{"compound": "Ga4Al4P7As", "space_group": "P3m1, no. 156", "method": "PBE0@PBE", "calculated band gap [eV]": 2.54}